Computed values

According to MACE-MPA-0 (machine-learned potential), Cs2PdO2 (space group Immm) has a bulk modulus of 52 GPa.

At the r2SCAN meta-GGA level, rhombohedral Co1 H6 La1 (space group R-3m, no. 166) shows a bulk modulus of 75 GPa.

At the DFT (PBEsol) level, Hg2Cd3S4Te (space group R3m) (+2.25% biaxial strain in the (10-10) plane) shows a volume of 27.2 Å³ per atom.

At the DFT (PBEsol) level, tetragonal Al4 Rh5 Tl1 (space group P4/mmm, no. 123) shows a bulk modulus of 187 GPa.

At the evGW0@r2SCAN level, orthorhombic Bi1 F5 N2 (space group Immm, no. 71) (biaxially strained by +3% in the (100) plane, cell otherwise fixed) shows a calculated band gap of 7.35 eV.

At the HSE06 hybrid DFT level, trigonal Be1 Mn2 Se2 Te1 (space group P3m1, no. 156) (remark: not the ground state) shows a net magnetic moment of 1.67 μB per atom.

At the HSE06+D3(BJ) level, C6Cl2N2S4 (space group P21/c) (at 8 GPa) shows a calculated smallest direct gap of 1.085 eV.

According to r2SCAN meta-GGA, tetragonal Cl6 K1 Rb1 Zr1 (space group I-4, no. 82) has a volume of 29.3 Å³ per atom.